Simulation summary

monoclinic HfO2 in P21/c, C on O's site next to Ta on Hf's site, in its lowest form at each charge
functional: r²SCAN
remark: the supercell may bias an open shell's anisotropy; not checked against measurements
slope of the formation energy with tensile biaxial strain in the (001) plane (charge +2, Fermi level at the valence band top): 6 meV/%
slope of the formation energy with tensile strain under uniaxial stress along [100] (charge +2, Fermi level at the valence band top): 42 meV/%